With r2SCAN+rVV10, we obtain for the etch step (*O)3Si(OSi(CH3)3) + H2O(g) → (*O)2Si(OH)(OSi(CH3)3) + *OH (H2O breaking the Si-O back bond) on amorphous SiO2 with 2.1 OSiMe3 and 2.1 OH per nm² (at the Si that starts bonded to O at 1.59, O at 1.61, O at 1.65 and O at 1.65 Å, whose 1.65 Å bond breaks, 1.45 nm² cell) (remark: this method missed its lab check on barriers; one patch of a glass that a learned potential made; one site of one small amorphous model) an activation barrier (from the adsorbed state) of 1.15 eV, a transition-state energy (relative to the separated reactants) of 0.78 eV and a reverse barrier of 1.92 eV. With HSE06-D3(BJ)//r2SCAN+rVV10, we obtain for the etch step (*Si)2(*SiCl)SnCl + Cl(g) → Sn-Cl-Si, with the radical bridging the two atoms whose bond has parted (Cl• breaking the Sn-Si back bond, from the Sn side; Sn in place of the reacting Si atom) on mono-Cl-terminated Si(100)-(2×1) (one Cl bonded to each dimer atom) (surface unit cell of 1.18 nm²) (remark: this method missed its lab check on barriers; a barrierless path may exist; its electronic state is in doubt; other bonds change too; semilocal DFT tends to lower or remove radicals' barriers; the saddle may be that of another motion) an activation barrier (from an intermediate) of 0.40 eV, a reverse barrier (from an intermediate) of 1.21 eV and an overall barrier (largest rise from any state to a later one) of 0.54 eV. Calculations on the etch step (*N)2(*NH)SiF + Cl(g) → (*N)2SiClF + *NH• (Cl• breaking the Si-N back bond (to *NH), from the Si side) on β-Si3N4(0001) slab whose surface carries 6.0 F atoms and 6.0 NH species per nm² (surface unit cell of 1.50 nm²) with RPBE//r2SCAN+rVV10 (remark: r2SCAN+rVV10 missed its lab check on barriers; a higher saddle may lie on the way; a lower path may exist; any barrier to the etchant's arrival is left out; semilocal DFT tends to lower or remove radicals' barriers; the gas has taken charge in one state, which semilocal DFT tends to put too low; the saddle covers only a later part of the step; the saddle may be that of another motion) yield an activation barrier (from the adsorbed state) of 4.26 eV and an overall barrier (largest rise from any state to a later one) of 4.26 eV. Calculations on the etch step (*Ge)SiH2Cl + HCl(g) → *GeH + SiH2Cl2(g) (HCl breaking the last Si-Ge back bond) on Ge(111):H (1 H per top Ge) (1.25 nm² supercell) with r2SCAN+rVV10 (remark: this method missed its lab check on barriers) yield an activation barrier (from the adsorbed state) of 1.40 eV, a transition-state energy (relative to the separated reactants) of 1.19 eV and a reverse barrier (from the adsorbed products) of 1.92 eV.